Within vdW-DF2, MgAs2O6 (P-31m) is found to have an elastic constant C33 of 172.3 GPa, an elastic constant C44 of 53.47 GPa, a Poisson's ratio (Hill average) of 0.253, a longitudinal speed of sound in a polycrystal of 6.933 km/s, a transverse speed of sound in a polycrystal of 3.989 km/s and an elastic Debye temperature of 596.6 K. Within SCAN, pyrochlore Zr$_2$La$_2$O$_7$ is found to have a mean electron effective mass of 1.04 electron masses.